Computed values

We ran HISS on amorphous In_5Ga_1Zn_3O_x (remark: a learned potential made the glass; larger cells give narrower gaps) and found that its theoretical band gap with tail states is 3.05 eV.
We ran DFT-r2SCAN on Al-Ti divacancy in Al3Ti [I4/mmm] (D022 structure) (remark: not checked against measurements; uses lower magnetic states in which it wasn't relaxed) and found that its pairing energy (Al vacancy and Ti vacancy, > 0 is attractive) is 0.41 eV.
We ran ωB97M-V/SMD//B3LYP-D4 on the third transition state in the aqueous cleavage of the Si-N bond of Si(OH)3-NHSiF3 (a cluster model of silicon nitride) by OH⁻ (3 further explicit waters, etchant at 1 mol/L, associative path; at this point: Si-N breaks) and found that its Si(central)–N(leaving) Wiberg index is 0.21, its IAO net charge q(Si) of the central atom is 1.90 e and its q$_{IAO}$(leaving N) is -1.03 e.
We ran transition-state theory on r²SCAN+rVV10 on the reaction O-H* + HfCl4 → O-HfCl3* + HCl at a full inhibitor layer of butylphosphonic acid (bound by BuPO3H2 + OH* → PC4H10O3* + H2O; 5.6 per nm²), less one molecule per cell, on Cu$_{2}$O(100) with 5.6 bridging OH/nm² (model of native copper oxide) (10 Pa gas pressure, 1.43 nm² cell) (remark: not checked against measurements; from a constrained structure, not a true saddle; the reference layer relaxed to a lower form; the true top may be higher; with estimated vibrations) and found that its Arrhenius activation energy for reaction from the adsorbed state (250 °C) is 1.01 eV, its log10 of the attempt frequency for reaction from the adsorbed state in s⁻¹ at 250 °C is 12.5, its log10(k/s⁻¹) from the adsorbed state at 250 °C is 2.8 and its log10 of the reactive sticking coefficient at 250 °C is -10.0.
We ran DFT (LDA) on Lu-doped wurtzite AlN with Lu on 16.7% of cation sites ((0001) layer under equibiaxial strain of -2%, one Al$_{40}$Lu$_{8}$N$_{48}$ special quasi-random cell, domain-wall-free polarity inversion through the h-BN-like layered structure) (remark: not checked against measurements) and found that its polarisation switching barrier is 507.0 meV per formula unit, its energy of the polarization-reversed state with respect to the starting state, for a fixed dopant arrangement is 3.7 meV per formula unit and its P$_{s}$ along c (ΔP/2) is 134.0 μC/cm².
We ran r²SCAN+SOC + Boltzmann transport with a constant mean free path on MoSi2-type Au$_{2}$Al [#139] (r2SCAN-optimized geometry) (remark: the same calculation in r2SCAN missed its lab check; the lattice has imaginary phonons at 295 K in one or more functionals) and found that its initial slope dρ_H/dB of the ordinary Hall resistivity for B ∥ a at 295 K (negative if electron-like) is 1.91 ×10⁻¹⁰ m³/C, its ordinary weak-field Hall coefficient at 295 K with the field along the c axis (negative for electron-like carriers) is 1.61 ×10⁻¹⁰ m³/C and its direction-averaged ordinary low-field Hall coefficient R$_{H}$ at 295 K (negative for electrons) is 1.81 ×10⁻¹⁰ m³/C.
When EtSH adsorbed on bare Si(100), with buckled dimers (p(2×2)) (coverage 0.85 per nm², reacted: split into C2H5S (on Si) and H (on Si), 1 S-H bond opened) is calculated with ωB97M-V//r²SCAN+rVV10 (remark: the same calculation in r2SCAN+rVV10 missed its lab check; other products may be lower), the adsorption energy of the reacted state relative to the gas-phase molecule (negative if exothermic) is -2.87 eV.
When gaseous Pt(CH3)2(CO) is calculated with ωB97X-D3(BJ), the electric dipole magnitude is 0.63 D.
We ran r²SCAN-D4/SMD//B3LYP-D4 with 12 explicit outer waters on the loss of H⁺ from the neutral complex [HfCl(OH)$_{3}$(H$_{2}$O)$_{2}$] to give [HfCl(OH)$_{4}$(H$_{2}$O)]⁻ in water (remark: the same calculation in ωB97M-V/SMD missed its lab check; the method's mean absolute error on like measurements is 2.6 log units) and found that its acid dissociation constant (pKa) at 25 °C is 3.7.
When the splitting of surface-bound cyclo[C(CCO)CCHCHCH] into the adsorbed fragments cyclo[C(C)CCHCHCH] and CO on rhodium (211) is calculated with r²SCAN+rVV10//rev-vdW-DF2 (remark: the same calculation in rev-vdW-DF2 missed its lab check; the slab's lower magnetic state isn't used), the E$_{a}$ from the adsorbed reactant is 0.37 eV.
We ran harmonic transition-state theory on rev-vdW-DF2 on CH$_{3}$CH(O)CH$_{2}$N(CH$_{2}$)CH$_{2}$* → CH$_{3}$CH(O)CH$_{2}$NCH$_{2}$* + CH$_{2}$* on Ni-terminated δ-Ni$_{2}$Si(100) (lattice parameters b < a < c) (remark: this method missed its lab check on barriers) and found that its lg(k$_{fwd}$/s⁻¹) at 200 °C is 0.4, its lg(k$_{fwd}$/s⁻¹) at 300 °C is 2.7, its lg(k$_{fwd}$/s⁻¹) at 400 °C is 4.3 and its log10 of the reverse rate coefficient in s⁻¹ per surface site at 300 °C, for unit coverages of the reacting species is 3.1.
We ran DFT-r2SCAN on S on O's site in MgO [Fm-3m] (net spin 1 μB at charge +1 and 0 μB at charge 0) (remark: such energies were too low in their lab check) and found that its vertical emission energy for recombination of a conduction band electron with the defect in charge state +1 is 4.80 eV and its vertical photoionisation energy for hole release from charge state +1 is 0.89 eV.
When gaseous IrMe(CO)3⁺ (doublet, cation of: tricarbonyl(methyl)iridium) is calculated with ωB97X-D3(BJ), the distance from the Ir centre to the nearest ligand C atom is 1.979 Å, the longest Ir(center)–C(ligand) distance is 2.106 Å, the minimum C-Ir-C angle is 85 degrees and the largest angle subtended at Ir by two C atoms is 178 degrees.
We ran transition-state theory on r²SCAN+rVV10 on the reaction [C2H5S]* + Hf(NMe2)4 → NMe2* + [C2H5S]Hf(NMe2)3 (Hf(NMe2)4 = tetrakis(dimethylamido)hafnium) at a full inhibitor layer of ethanethiol (bound by EtSH + OH* → C2H5S* + H2O; 3.3 per nm²) on amorphous HfO$_{2}$ with 6.7×10¹⁴ OH/cm² (10 Pa gas pressure, 1.19 nm² cell) (remark: not checked against measurements; from a constrained structure, not a true saddle; in the adsorbed product the ligand only bridges to the surface; one patch of a glass that a learned potential made; the products lie above the transition state; with estimated vibrations) and found that its log k$_{b}$ (base 10, backward reaction, s⁻¹) at 250 °C is 7.6.
When an O atom (bonded to 3 In and 1 Zn at 1.99 to 2.20 Å) in amorphous InGaZnO_x (In/Ga/Zn molar ratio 5/1/6) (quenched structure 3, no defects) is calculated with HSE06 on r²SCAN geometries (remark: such values missed their lab check; a learned potential made the glass; the sign means little, as η is near 1), the C_Q (e²qQ/h) of ¹⁷O is 1.87 MHz.
We ran DFT-PBEsol on the Σ3 asymmetric [1$\bar{1}$0] tilt GB with boundary planes (55$\bar{1}$) and (117) in CsCl-type RuAl (remark: not checked against measurements) and found that its work of separation is 3.90 J m⁻².
When a Zn atom (bonded to 4 O at 1.94 to 2.13 Å) in Ga-Zn-O in the amorphous phase (Ga:Zn at. ratio 1:2) (quenched structure 1, no defects) is calculated with DFT-r2SCAN (remark: such values missed their lab check; a learned potential made the glass), the ⁶⁷Zn C_Q is 24.4 MHz and the EFG asymmetry parameter η is 0.76.
When the gas-phase dissociation SnMe3(OMe) → SnMe2(OMe) + CH3 is calculated with B2GP-PLYP-D3(BJ)//ωB97X-D3(BJ) (remark: not checked against measurements), the bond strength (BDE, 0 K) is 2.87 eV.
When an O atom (neighbours In at 2.13 Å (which has 4 O), In at 2.21 Å (4 O), In at 2.28 Å (5 O), In at 2.29 Å (6 O); 3.08 Å from the defect) at an O vacancy (charge +1; the missing O was bonded to 4 In; nearest metals In at 2.2 Å, In at 2.3 Å, In at 2.5 Å, In at 2.5 Å and Ga at 3.5 Å) in a-InGaZnO$_{4}$ (low density, 5.53 g/cc) is calculated with LAK on r²SCAN geometries (remark: a learned potential made the glass; this form is never the stable one in HSE06), the N$_{s}$↑ − N$_{s}$↓ in the atom's PAW sphere is 0.011 electrons and the atomic p spin population (PAW sphere) is 0.090 electrons.
We ran DFT-HSE06 on TiRuSi [#62] (r²SCAN geometry, b < a < c setting) (remark: its Fermi surface is small, so slight doping could change this greatly) and found that its mean Fermi velocity v$_{F}$ is 2.43 ×10⁵ m/s.
We ran HSE06 ΔSCF on r²SCAN+rVV10 geometries on an O atom (in a molecule with no bond to the surface; bonded to H and P; donating an H bond to O) of intact adsorbed BuPO3H2 on amorphous SiO2 with 4.1 OH per nm² (coverage 0.69 per nm²) (remark: its lab check passed, but had no case like this; one small patch, and a learned potential made the glass; the surface is metastable, as it has a lower form) and found that its O 1s BE (vs. E$_{vac}$ of the adsorbate-free surface, one-point calibration to experiment) is 538.83 eV and its O 1s binding energy shift relative to the substrate peak is 0.66 eV.
When the Langmuir–Hinshelwood step MoO(OH)Cl$_{2}$* + H* → MoOCl$_{2}$* + H$_{2}$O* on the Si-terminated (10$\bar{1}$1) plane of hexagonal-phase MoSi$_{2}$ is calculated with r²SCAN+rVV10//rev-vdW-DF2 (remark: the same calculation in rev-vdW-DF2 missed its lab check), the activation energy relative to the separately adsorbed reactants is 1.83 eV.
We ran RPBE on O-vacancy defect near the interface of an amorphous Al$_{2}$O$_{3}$ film on amorphous In$_{3}$GaZn$_{2}$O$_{8}$ (1.3 Å into the amorphous In3GaZn2O8 from interface 1, total charge 0, reaction: the O vacancy + H2 → 2 H on its cations) (remark: one path at one site in one model; not checked against measurements) and found that its activation energy of the forward reaction is 0.67 eV, its energy of the transition state relative to the final state is 1.03 eV and its reaction energy (negative = exothermic) is -0.37 eV.
We ran rev-vdW-DF2 on the reaction Ru(dmbd)(CO)3(g) + 17/2 O2(g) → Ru(s) + 6 CO2(g) + 3 CO(g) + 5 H2O(g) (dmbd: 2,3-dimethylbutadiene) (remark: this method missed its lab check, putting depositions too far uphill) and found that its ZPE-uncorrected reaction energy (electronic energies only) is -32.28 eV, its Gibbs free energy change at 200 °C for gaseous reactants and products each at 1 bar is -35.12 eV, its Gibbs free energy change at 300 °C for gaseous reactants and products each at 1 bar is -35.72 eV and its Gibbs free energy change at 400 °C for gaseous reactants and products each at 1 bar is -36.31 eV.
When the reaction Mo(C6H6)2 → C12H11Mo* + H* (by C-H scission) at a full inhibitor layer of acetylacetone (enol) (bound by Hacac → C5H7O2* + ½ H2; 2.7 per nm²), less one molecule per cell, on clean (110) surface of tungsten (simulation cell cross-section 1.48 nm²) is calculated with r²SCAN+rVV10 (remark: a spectator ligand has slipped on or left its metal; other bonds change too), the C–H distance between the reacting atoms in the transition state is 1.54 Å, the H–W distance between the reacting atoms in the transition state is 1.84 Å and the C–W distance between the reacting atoms in the transition state is 2.09 Å.
We ran DFT-r2SCAN on a Zn atom (bonded to 4 O; 3.79 Å from the defect) at interstitial H (charge -1; as H on metal; nearest metals Ga at 1.7 Å, Zn at 2.0 Å, Zn at 2.4 Å, Zn at 2.8 Å and Zn at 3.2 Å) in amorphous InGaZnO_x (In/Ga/Zn molar ratio 2/1/3) (remark: such values missed their lab check; a learned potential made the glass; usually not the lowest form at this charge) and found that its ⁶⁷Zn C_Q is 29.2 MHz and its EFG asymmetry parameter η is 0.76.
When a kink in a ledge lying along [011] on the (100) surface plane of Cu [#225] (unreconstructed kinked (11 $\bar{2}$ 1) surface with 9.3 Å terraces and a kink every 7.6 Å, mean over Cu sites with CN = 8 (r$_{cut}$ = 3.03 Å)) is calculated with DFT-PBEsol, the displacement Δz from the ideal bulk site along the outward normal of the vicinal surface is -0.05 Å, the mean bond strain with respect to the bulk crystal is -1.0 % and the mean energy of the filled d states (E$_{F}$ set to zero) is -2.46 eV.
When the fifth transition state in the aqueous cleavage of the Si-N bond of Si(NHSiH3)(NH2)2-NHSiH3 (a cluster model of silicon nitride) by acid hydrolysis with H3O⁺ (3 further explicit waters, etchant at 1 mol/L, associative path; at this point: Si-N breaks) is calculated with ωB97M-V/SMD//B3LYP-D4, the Si(central)–N(leaving) Wiberg index is 0.18, the IAO net charge q(Si) of the central atom is 1.78 e and the q$_{IAO}$(leaving N) is -0.98 e.
We ran ωB97M-V//ωB97X-D3(BJ) on CF$_{3}$⁻ formation from C$_{3}$F$_{8}$ by gas-phase DEA with loss of neutral C$_{2}$F$_{5}$ (parent molecule: octafluoropropane) (remark: not checked against measurements) and found that its thermodynamic threshold (T = 0 K) is 2.17 eV.
When the Mg$_{\mathrm{Ga}}$ defect in GaAl$_{7}$N$_{8}$ [#8] (alloy with an ordered atomic arrangement) is calculated with DFT-HSE06 (remark: not checked against measurements), the PL FWHM (300 K, electron capture, initial charge 0) is 0.56 eV.
We ran r²SCAN-D4/SMD//B3LYP-D4 on HF$_{2}$⁻ attack on a Si(GeH$_{3}$)$_{3}$-GeH$_{3}$ cluster representing SiGe with Si–Ge bond rupture in aqueous medium (3 added explicit waters, c(etchant) = 1 mol/L, along the associative path) (remark: this method missed its lab check; in ωB97M-V/SMD it lies below a neighboring minimum, so is no barrier from that side) and found that its relative Gibbs energy of the third transition state (hydrogen transfer, 25 °C, separated reactants = 0) is 92.6 kJ/mol.
We ran DFT-HSE06 on wurtzite AlN with Mg and Hf substituting for 12.5% and 12.5% of all cations, respectively, and occupying entire [0001] cation columns (variable-cell relaxation to zero stress, Al$_{36}$Mg$_{6}$Hf$_{6}$N$_{48}$ supercell) and found that its static dielectric tensor component ε$_{11}$ = ε$_{22}$ at constant strain (3 ∥ c) is 8.39 and its static dielectric tensor component ε$_{33}$ at fixed strain is 11.88.